tetragonal Rb2SI4 [#139] / GGA-PBEsol / static relative permittivity: 8.4
monoclinic ordered ZnSnAs1.5P0.5 [#5] / evGW0@r2SCAN / calculated E_g (direct): 0.969 eV